Computed values

With GGA-PBEsol, we obtain for a neutral Sr vacancy defect (Vac_{Sr}) in Sr2CaAu4Ga3 [P-4m2] (30-atom cell, from the pure elements) an E_form of 2.81 eV.

With GGA-PBEsol, we obtain for neutral Zr on the Hf site (Zr_{Hf}) in Hf3Zr3IrSb2 [P31m] (27-atom cell, from the pure elements) an E_form of -0.05 eV.

With r²SCAN+rVV10, we obtain for a neutral interstitial Cu atom (Cu_{i}) in FeTeO3F [P21/c] (48-atom cell, from the pure elements) (remark: not the ground state; doubtful: it includes the strain energy of another functional's geometry) an E_form of 1.06 eV.

With HSE06 hybrid DFT, we obtain for a neutral Cu vacancy in Zr2Pd2Cu2GaAl [P-4m2] (32-atom cell, from the pure elements) (remark: doubtful: it includes the strain energy of another functional's geometry) an E_form of 0.54 eV.

With PET-OMat-S (machine-learned potential), we obtain for a neutral N vacancy defect (Vac_{N}) (next to 6 W) in NbW4CrN6 [P-6m2] (48-atom cell, from the pure elements) (remark: not the ground state) an E_form of 0.44 eV.

With GGA-PBEsol, we obtain for neutral Pd on the Ir site (Pd_{Ir}) in Ti3Ir2Pd [P4/mmm] (24-atom cell, from the pure elements) an E_form of 0.63 eV.

With GGA-PBEsol, we obtain for a neutral Al vacancy defect (Vac_{Al}) in LaGa6Al [P4/mmm] (32-atom cell, from the pure elements) an E_form of 0.23 eV.

With r²SCAN+SOC, we obtain for the neutral Sn self-interstitial (Sn_{i}) in Cu6SnO8 [Fm-3m] (30-atom cell, from the pure elements) (remark: doubtful: it includes the strain energy of another functional's geometry) an E_form of 1.20 eV.

With r2SCAN meta-GGA, we obtain for a neutral P vacancy defect (Vac_{P}) (8-fold site) in Co7P4 [P-6m2] (33-atom cell, Co-rich) (remark: doubtful: it includes the strain energy of another functional's geometry) an E_form of 1.00 eV.

With SevenNet-0 (machine-learned potential), we obtain for a neutral interstitial O atom (O_{i}) in In2Ga5PAs6 [R3m] (42-atom cell, from the pure elements) an E_form of -1.01 eV.

With GGA-PBEsol, we obtain for a neutral In vacancy defect (Vac_{In}) (site 2 of 5) in In5Ga2As7 [R3m] (42-atom cell, from the pure elements) (remark: doubtful: it relaxed to a cell whose proportions differ from the given one's by over 8%) an E_form of 3.04 eV.

Calculations on a neutral Te vacancy defect (Vac_{Te}) (3-fold site) in aluminum telluride [I41md] (40-atom cell, Te-rich) with DFT-LDA yield an E_form of 2.37 eV.

Calculations on a neutral O vacancy defect (Va_{O}) (3-fold site) in ZrVO4 [P2/c] (24-atom cell, from the pure elements) with GGA-PBEsol yield an E_form of 4.98 eV.

With GGA-PBEsol, we obtain for neutral Sc on the Cu site (Sc_{Cu}) in ScCu4P2 [P42/mnm] (28-atom cell, from the pure elements) an E_form of -0.12 eV.

Calculations on neutral Zn on the Sc site (Zn_{Sc}) in MgScCuZn [F-43m] (32-atom cell, from the pure elements) with PET-OMAD-S (machine-learned potential) yield an E_form of 1.51 eV.

Calculations on a neutral In-on-Cu antisite (site 2 of 2) in Cu6Zn6In [C2/m] (26-atom cell, from the pure elements) with r²SCAN+SOC (remark: doubtful: it includes the strain energy of another functional's geometry) yield an E_form of 1.32 eV.